Computed values

Compound & Case & Theory & Remark & Result \\
\hline
V_O + N near the interface of a-Al2O3 on a-InGaZnO4 & within non-crystalline Al2O3, 2.0 Å from interface no. 2 & DFT-HSE06 & one site in one model; its depth differs with its charge; this method missed its lab check & Fermi level above the amorphous InGaZnO4 VBM at which charge states +2 and +1 have equal formation energy 1.32 eV \\
oxygen interstitial close to the amorphous SiO2/amorphous InGaZnO4 interface & 3.2 Å into the amorphous InGaZnO4 from interface 2, bonded to 2 In + 1 O at charge +1, bonded to 3 In + 1 Zn at charge -2 & DFT-r2SCAN & one site in one model; a metastable level in HSE06; the glass itself may hold the carrier; the same calculation in HSE06 missed its lab check & Fermi level above the amorphous InGaZnO4 VBM at which charge states -1 and -2 have equal formation energy 0.77 eV \\